r2SCAN+rVV10 run on Zr4CoPt in I422, (100) surface, 13.0 Å film finished: WF = 3.01 eV
HSE06+D3(BJ) run on Sb6S4Se2Te3 in Cm finished: calculated Eg (direct) = 0.641 eV
DFT (LDA) run on Ga6PAs5 in Pm, substitutional tin impurity at the gallium site (Sn(Ga)) (site 3 of 6), 1 in 12 (remark: doubtful: it includes the strain energy of another functional's geometry) finished: substitution energy E_sub = 1.38 eV
EAM (force field) run on ZrPdAg in P63/mmc finished: single-crystal elastic constant C44 = 8.56 GPa, Voigt-Reuss-Hill Poisson ratio ν_VRH = 0.427, speed of sound (longitudinal, polycrystalline) = 4.373 km s⁻¹, isotropic aggregate VS = 1.557 km s⁻¹, Debye temperature from elastic wave velocities = 198.4 K
PET-OMAD-S (machine-learned potential) run on ordered InAs0.5Sb0.5 in I-42d finished: formation energy per atom = -0.13 eV/atom
r2SCAN+SOC run on Mg2Pd3Sn3 in P63/mcm, substitutional lithium impurity at the magnesium site (Li(Mg)), 1 in 8 finished: electronic DOS in a window of about ±0.4 eV centered on the Fermi energy = 0.328 states/eV per atom
r2SCAN+rVV10 run on (100)-oriented Co2Ge3O8 surface in C2/m, 4.8 Å film finished: electron affinity χ = 3.55 eV
r2SCAN+D3(BJ)-ATM run on LaSeO3F in P-1, (010) surface, 13.4 Å film finished: valence band maximum below the vacuum level = 5.61 eV
SevenNet-l3i5+D3(BJ) (machine-learned potential) run on GaAl5As4Sb2 in P2 finished: bulk modulus = 65 GPa
PBEsol+DMFT run on (100)-oriented MgMnSi surface in P4/nmm, 5.7 Å film finished: highest long-lived on-site d-electron moment in the paramagnetic (PM) phase = 2.823 μ_B, maximum short-time (τ = 0) d-shell moment = 3.116 μ_B
DFT-PBEsol run on Mg5Rh6Cu in Immm (remark: without LO-TO splitting) finished: highest optical phonon frequency at Γ = 339 cm^-1
DFT-HSE06 run on (101)-oriented Hf2PdH2 surface in I4/mmm, 6.1 Å film finished: WF = 3.39 eV
BLYP run on (001)-oriented lacunar spinel V4GeSe8 surface in F-43m, 5.0 Å film finished: WF = 4.52 eV
DFT-PBEsol run on Hf3CrCo8 in R3m, neutral Hf vacancy (next to 12 Co, 3 Cr and 1 Hf), 36-atom cell finished: electronic DOS in a window of about ±0.4 eV centered on the Fermi energy = 1.493 states/eV per atom, spin polarization near the Fermi level = 7.44 %, net spin magnetisation per cell = 9.092 μ_B, highest spin magnetic moment among all atomic sites = 2.357 μ_B
DFT-r2SCAN run on (100)-oriented BaAu2BiSb surface in P4/nmm, 7.4 Å film finished: WF = 3.98 eV
DFT-r2SCAN run on (11-20)-oriented ordered Ba0.5Sr0.5ZnSn surface in P-3m1, 9.2 Å film (remark: doubtful: the gap is so narrow that the bands may be crossed or inverted) finished: calculated Eg (direct) = 0.239 eV
DFT-PBEsol run on LiNbO3-type zinc tin trioxide in R3c, substitutional niobium impurity at the tin site (Nb(Sn)), 25% Nb finished: calculated largest Eg near the Fermi energy = 1.643 eV, calculated highest occupied to lowest unoccupied eigenvalue gap = 0.000 eV; vs observed: undoped ZnSnO3 (R3c): band gap = 3.4 eV
vdW-DF-cx run on (010)-oriented In6AsSb5 surface in Amm2, 8.9 Å film finished: WF = 4.34 eV
HSEsol run on CaAg2GeS4 in I222 finished: median optical excitation energy = 6.382 eV
PBEsol+DMFT run on Rb2CaNiF6 in Fm-3m, substitutional gallium impurity at the nickel site (Ga(Ni)), 1 in 4 finished: highest long-lived on-site d-electron moment in the paramagnetic (PM) phase = 1.954 μ_B, maximum short-time (τ = 0) d-shell moment = 1.966 μ_B
r2SCAN+rVV10 run on (10-10)-oriented BaMnP2Se8 surface in P-3, 15.8 Å film finished: electron affinity χ = 5.77 eV
DFT (LDA) run on (101)-oriented LaNi4Si2 surface in I4/mcm, 10.3 Å film finished: WF = 3.56 eV
MACE-MPA-0 (machine-learned potential) run on ordered Mg0.2Cd0.6Hg0.2O in Cm finished: cell volume per atom = 13.2 Å³/atom
DFT (LDA) run on (110)-oriented δ-lithium aluminium oxide surface, 5.5 Å film finished: electron affinity χ = 2.41 eV